the reaction CH3C(O)2CHC(CH)O* → CH3C(O)2CHC(C)O* + H* on Ir(100); harmonic transition-state theory on r2SCAN+rVV10//rev-vdW-DF2 (remark: the same calculation in rev-vdW-DF2 missed its lab check on barriers); decadic logarithm of the forward rate coefficient in s⁻¹ at 200 °C 5.2; decadic logarithm of the forward rate coefficient in s⁻¹ at 300 °C 6.6; decadic logarithm of the forward rate coefficient in s⁻¹ at 400 °C 7.6; log10(k_rev/s⁻¹) at 300 °C, per site at unit coverages 4.6
HCOOH(ads) → HCOO(ads) + H(ads) on Mo(110) at a CO precoverage of 10.7 nm⁻², surface cell area 1.12 nm²; harmonic transition-state theory on RPBE//rev-vdW-DF2 (remark: the reactant is unbound in this method, so this means little); decadic logarithm of the forward rate coefficient in s⁻¹ at 200 °C 4.7; decadic logarithm of the forward rate coefficient in s⁻¹ at 300 °C 6.2; decadic logarithm of the forward rate coefficient in s⁻¹ at 400 °C 7.3
reaction Al(CH3CH(CH2)CH3)(acac)* → Al(acac)* + CH3CH(CH2)CH3* on Al-terminated Ni2Al3(10-11), acac: acetylacetonate; harmonic transition-state theory on rev-vdW-DF2 (remark: this method missed its lab check on barriers); decadic logarithm of the forward rate coefficient in s⁻¹ at 200 °C 0.8; decadic logarithm of the forward rate coefficient in s⁻¹ at 300 °C 2.9; decadic logarithm of the forward rate coefficient in s⁻¹ at 400 °C 4.5; log10(k_rev/s⁻¹) at 300 °C, per site at unit coverages 4.7
the reaction SiH3N(C(CH3)(NCH(CH3)2))(CH(CH3)2)* → SiH2N(C(CH3)(NCH(CH3)2))(CH(CH3)2)* + H* on Cu(111); harmonic transition-state theory on rev-vdW-DF2 (remark: this method missed its lab check on barriers; a lower, chelated state may have been missed); decadic logarithm of the forward rate coefficient in s⁻¹ at 200 °C 13.0; decadic logarithm of the forward rate coefficient in s⁻¹ at 300 °C 13.1; decadic logarithm of the forward rate coefficient in s⁻¹ at 400 °C 13.1
Langmuir–Hinshelwood step ZnF(a) + H(a) → Zn(a) + HF(a) on the (111) face of Pt; harmonic transition-state theory on rev-vdW-DF2 (remark: this method missed its lab check on barriers; the path's real top is probably higher; only an estimate, as no saddle converged); log10 k_fwd (s⁻¹ per site, unit coverages) at 200 °C 6.3; log10 k_fwd (s⁻¹ per site, unit coverages) at 300 °C 7.9; log10 k_fwd (s⁻¹ per site, unit coverages) at 400 °C 8.8; log10(k_rev/s⁻¹) at 300 °C, per site at unit coverages 13.0
reaction Cu(Cp)* → Cu(cyclo[CCHCHCHCH])* + H* on Al/Cu-terminated η2-CuAl(001) (axes b < c < a); harmonic transition-state theory on RPBE//rev-vdW-DF2; decadic logarithm of the forward rate coefficient in s⁻¹ at 200 °C -1.9; decadic logarithm of the forward rate coefficient in s⁻¹ at 300 °C 0.5; decadic logarithm of the forward rate coefficient in s⁻¹ at 400 °C 2.3; log10(k_rev/s⁻¹) at 300 °C, per site at unit coverages 3.5
the reaction SiBr3* → SiBr2* + Br* on Si-terminated Mo5Si3(110); harmonic transition-state theory on rev-vdW-DF2 (remark: this method missed its lab check on barriers; further bonds break past the saddle); decadic logarithm of the forward rate coefficient in s⁻¹ at 200 °C 11.3; decadic logarithm of the forward rate coefficient in s⁻¹ at 300 °C 11.5; decadic logarithm of the forward rate coefficient in s⁻¹ at 400 °C 11.7; log10(k_rev/s⁻¹) at 300 °C, per site at unit coverages 2.8
the reaction Rh(acac)(CO)2* + O* → Rh(CH3C(O)CHC(CH2)O)(CO)2* + OH* on Rh(100), acac: acetylacetonate; harmonic transition-state theory on RPBE//rev-vdW-DF2; log10 k_fwd (s⁻¹ per site, unit coverages) at 200 °C 2.6; log10 k_fwd (s⁻¹ per site, unit coverages) at 300 °C 4.3; log10 k_fwd (s⁻¹ per site, unit coverages) at 400 °C 5.5; log10(k_rev/s⁻¹) at 300 °C, per site at unit coverages 3.6